Calculated properties

[CCSD(T)//ωB97X-D3(BJ)] gas-phase negative ion formation via e⁻ + Mo(O)HCl → MoHCl⁻ + O (remark: not checked against measurements; some of this molecule's thresholds have a large triples correction): thermodynamic threshold energy at 0 K = 4.95 eV
[rev-vdW-DF2//r2SCAN+rVV10] YF3(010), reaction Y* + PMe3(g) → Y(PMe3)* at a top Y atom (originally bonded to 8 F), 1.66 nm² cell (remark: not checked against measurements): reaction energy of ligand uptake = -0.93 eV
[r2SCAN on r2SCAN+rVV10 geometries] bare Cu(111), intact adsorbed ethylenediamine, coverage 1.14 per nm²: electron work function (EWF) with adsorbate = 3.03 eV
[r2SCAN molecular dynamics] (0001)-oriented graphite, one impact of a neutral 36 eV Ar atom, θi = 0° from the normal, aim point 0.1 Å off the center of the widest top-layer gap, impact parameter b = 1.32 Å (top C) and 1.36 Å (top C), T_slab = 0 K, depth = 0 at the topmost host atom, positive downward (remark: one trajectory, not a mean): projectile kinetic energy at 1 fs = 36.01 eV, projectile kinetic energy at 5.9 fs = 35.53 eV, projectile kinetic energy at 10.9 fs = 32.09 eV, projectile kinetic energy at 16.6 fs = 19.22 eV, projectile kinetic energy at 19.4 fs = 11.39 eV, projectile kinetic energy at 37.2 fs = 0.63 eV